DFT results

## Ag1 Cr1 F5 in C2/m
r²SCAN+U results
convex hull distance ΔE_hull: 33 meV/atom
mass per unit volume: 4.28 g/cc